First-principles data

## PbSi5N8 (I-4, tetragonal)
PBE results
electron band mass: 0.49 m0

## Pb4MgS3Se2 (Cm, monoclinic), [001], [010] shear strain component = +3%
r2SCAN results
electron band mass: 0.23 m0